DFT results

According to r2SCAN, NbNaKOF5 [Pna2_1, orthorhombic] has a maximum thickness-mode coupling k_t² for longitudinal bulk acoustic waves of 1.1 %, a largest d_33 over all crystal orientations of 5.6 pC/N, a maximum longitudinal piezoelectric stress coefficient of 0.15 C m⁻², a maximum e31,f of 0.15 C m⁻², a maximum longitudinal piezoelectric voltage coefficient of 108.4 mV m/N and a maximum piezoelectric energy-harvesting FOM (e31,f)²/(ε_0ε_r) of 0.4 GPa.
At the r2SCAN level, MoMgYLiN4 [Pc, monoclinic] shows a maximum thickness-mode coupling k_t² for longitudinal bulk acoustic waves of 32.9 %, a largest d_33 over all crystal orientations of 185.0 pC/N, a maximum longitudinal piezoelectric stress coefficient of 2.26 C m⁻², a maximum e31,f of 3.85 C m⁻², a maximum longitudinal piezoelectric voltage coefficient of 311.7 mV m/N and a maximum piezoelectric energy-harvesting FOM (e31,f)²/(ε_0ε_r) of 54.8 GPa.
According to r2SCAN, Al3MgGeN5 [C222_1, orthorhombic] has a maximum thickness-mode coupling k_t² for longitudinal bulk acoustic waves of 1.3 %, a largest d_33 over all crystal orientations of 1.9 pC/N, a maximum longitudinal piezoelectric stress coefficient of 0.63 C m⁻², a maximum e31,f of 0.62 C m⁻², a maximum longitudinal piezoelectric voltage coefficient of 24.9 mV m/N and a maximum piezoelectric energy-harvesting FOM (e31,f)²/(ε_0ε_r) of 5.1 GPa.
According to r2SCAN, Nb2BaO6 [Cm, monoclinic] has a maximum thickness-mode coupling k_t² for longitudinal bulk acoustic waves of 44.7 %, a maximum longitudinal piezoelectric stress coefficient of 13.15 C m⁻², a maximum e31,f of 22.18 C m⁻², a maximum longitudinal piezoelectric voltage coefficient of 146.8 mV m/N, a maximum piezoelectric energy-harvesting FOM (e31,f)²/(ε_0ε_r) of 118.6 GPa and a piezoelectric d coefficient for hydrostatic loading of 26.6 pC/N.